- Ti$_{8}$Al$_{4}$C$_{3}$N (space group P2/m), neutral vacancy on the aluminum sublattice (V$_\text{Al}$) (site 2 of 2), 32-site supercell, all Δμ = 0 relative to the elemental phases: r2SCAN meta-GGA defect formation energy 3.21 eV
- LaCuAuGe$_{2}$ (space group I$\bar{4}$m2), neutral gold-on-lanthanum antisite defect (Au$_\text{La}$), 25-site supercell, all Δμ = 0 relative to the elemental phases: r2SCAN-L (remark: doubtful: it includes the strain energy of another functional's geometry) defect formation energy 4.43 eV
- La$_{4}$PtNiPd$_{2}$ (space group Pmm2): r2SCAN meta-GGA calculated density 8.537 g/cc, mean NN distance 2.990 Å, a-axis lattice constant 3.960 Å, cell parameter along the b axis 4.572 Å, lattice constant c 10.98 Å, average distance d$_{avg}$ from Pd to the 9 nearest atoms 3.073 Å
- Pt$_{2}$B, thin (10$\bar{1}$1)-oriented layer, thickness ~10 Å, Pd replacing the outermost Pt atoms: GGA-PBEsol work function φ 5.09 eV
- alpha-Na$_{2}$UO$_{4}$(100) slab, film 11.4 angstroms in thickness: r2SCAN+D3(BJ) surface energy σ 0.76 J/m^2
- Co$_{3}$Ga$_{2}$Al (space group P4/mmm), neutral vacancy on the aluminum sublattice (V$_\text{Al}$), 24-site supercell, all Δμ = 0 relative to the elemental phases: SevenNet-0 (machine-learned potential) defect formation energy 3.24 eV
- Ti$_{2}$Co$_{2}$NiSi$_{4}$ (space group P$\bar{3}$m1): GGA-PBEsol elastic constant C$_{33}$ 295.3 GPa, elastic constant C$_{44}$ 92.92 GPa, Poisson's ratio ν$_{H}$ in the Hill approximation 0.311
- CaCuZnAl (space group R3m), neutral calcium-on-aluminum antisite defect (Ca$_\text{Al}$), periodic cell with 32 atoms: AM05 DOS within ~0.4 eV of E$_{F}$ 0.442 states/eV per atom
- AgCuIn2Sn2S8 (space group Imm2), neutral S vacancy (next to 1 Cu, 2 In and 1 Sn), 28-atom cell, from the pure elements: SCAN+rVV10 (remark: doubtful: it includes the strain energy of another functional's geometry) defect formation energy 2.39 eV
- Mn$_{6}$Co$_{5}$Pt(001) slab (space group Immm), film 6.1 angstroms in thickness: PBEsol+DMFT maximum dynamically screened moment of a d shell in the paramagnetic state 3.774 μB, largest instantaneous d-electron local moment 3.884 μB
- TiSbTe(100) slab (space group Immm), film 11.1 angstroms in thickness: r2SCAN meta-GGA mean NN distance 2.778 Å, geometric slab thickness excluding atomic radii 9.999 Å, shortest interatomic distance 2.603 Å
- NbRu$_{3}$(100) slab (space group I4/mmm), film 5.8 angstroms in thickness: HSE06 hybrid DFT work function φ 4.52 eV
- Sr2ZnSb2 (space group Ibam): GGA-PBEsol heat of formation -0.84 eV/atom
- SrZrO3 (space group C2/c), (010) surface, 10.0 Å film: HSE06 hybrid DFT mean NN distance 2.050 Å, geometric slab thickness excluding atomic radii 8.314 Å, shortest interatomic distance 1.897 Å
- ZrVCu2Ge4 (space group P4mm): r2SCAN meta-GGA DOS within ~0.4 eV of E$_{F}$ 0.302 states/eV per atom
- Sr$_{8}$Ag(001) slab (space group I4/mmm), film 4.4 angstroms in thickness: PET-OMat-S (machine-learned potential) surface energy σ 0.31 J/m^2
- CaInAs(110) slab (space group P4/nmm), film 11.7 angstroms in thickness: GGA-PBEsol surface energy σ 0.45 J/m^2
- AcTlI, neutral vacancy on the iodine sublattice (V$_\text{I}$) in a sheet, periodic cell with 24 atoms: HSE06 hybrid DFT calculated largest energy gap near the Fermi level 0.343 eV, calculated HOMO-LUMO gap 0.343 eV, total spin moment per cell 1 μB, largest single-site spin moment (m$_{max}$) 0.061 μB
- VSnS$_{4}$ (space group P2/c), ultrathin sheet, 1 layer thick: DFT-LDA (remark: doubtful: differences from other cells or methods may come from unequal k-meshes, smearings or other settings) DOS spin polarization near E$_{F}$ 72.83 %
- Ga$_{3}$PAs$_{2}$ (space group Pm): HSE06 hybrid DFT calculated largest energy gap near the Fermi level 1.799 eV, calculated HOMO-LUMO gap 1.799 eV
- BeZn$_{3}$S$_{4}$ (space group P$\bar{4}$3m), cadmium dopant on a zinc site (Cd$_\text{Zn}$), substituted fraction x = 1/12: r2SCAN+rVV10 substitution energy 0.60 eV
- Sc$_{2}$MoSi$_{2}$(100) slab (space group P4/mbm), film 13.3 angstroms in thickness: GGA-PBEsol surface energy σ 2.42 J/m^2
- Ca$_{4}$CdAg$_{3}$ (space group Im$\bar{3}$m): HISS calculated bandgap energy 0.00 eV
- EuSnF7 (space group P21), (100) surface, 11.8 Å film: SOGGA largest single-site spin moment (m$_{max}$) 5.950 μB
- Ga4Al3As6Sb (space group R3m), Ge substituting for Ga (site 1 of 4), 1 in 12: r2SCAN meta-GGA calculated HOMO-LUMO gap 0.000 eV
- CrPd6In (space group Pmmm), Mg substituting for In, 1 in 4: GGA-PBEsol a-axis lattice constant 3.895 Å, cell parameter along the b axis 3.901 Å, lattice constant c 7.790 Å, avg. dopant–NN distance (12 neighbors) 2.785 Å, change in cell volume per atom -0.636 %
- TaMoS$_{2}$Se$_{2}$ (space group P3m1), iodine dopant on a selenium site (I$_\text{Se}$) (site 1 of 4), substituted fraction x = 1/12: HISS DOS within ~0.4 eV of E$_{F}$ 0.329 states/eV per atom
- Zr5Ge4 (space group P63/mcm), Mo substituting for Zr (8-fold site), 1 in 20: r2SCAN meta-GGA a-axis lattice constant 8.303 Å, lattice constant c 5.675 Å, avg. dopant–NN distance (8 neighbors) 2.859 Å, change in cell volume per atom -1.312 %
- Ti$_{4}$CoCu$_{3}$ (space group P4mm), silver dopant on a copper site (Ag$_\text{Cu}$) (next to 2 Co, 6 Cu and 6 Ti), substituted fraction x = 1/12: r2SCAN meta-GGA substitution energy 0.52 eV
- Pb$_{6}$Se$_{5}$Te (space group C2/m): GGA-PBEsol bulk modulus K 52 GPa
- Ta$_{3}$Pd (space group Pm$\bar{3}$n): GGA-PBEsol DOS within ~0.4 eV of E$_{F}$ 1.000 states/eV per atom
- ordered Cs$_{0.5}$K$_{0.5}$NaTe(10$\bar{1}$0) slab (space group P$\bar{3}$m1), film 4.6 angstroms in thickness: mBEEF electron affinity (EA) 2.17 eV